Compound	Space group	Theory	Calculated lowest direct bandgap [eV]
InGa2AlP4	No. 156	r2SCAN+D3(BJ)	1.423
In3GaAl2Sb6	No. 25	evGW@r2SCAN	1.009